compound & system & theory & remark & minimum principal component of the elastic dipole tensor, charge state +2, Fermi level at the valence band maximum (positive for expansion) [eV] & intermediate principal value of the elastic dipole tensor (positive = expansive) for charge state +2, Fermi level at the VBM [eV] & highest principal component of the elastic dipole tensor, P$_{max}$ (charge state +2, Fermi level at the valence band maximum, positive for expansion of the host) [eV] \\
\hline
B4 ZnO & oxygen divacancy (Vac$_\text{O}$–Vac$_\text{O}$), ground-state structure at each charge state q & HSE06 hybrid DFT & not checked against measurements & 3.4 & 6.0 & 9.1 \\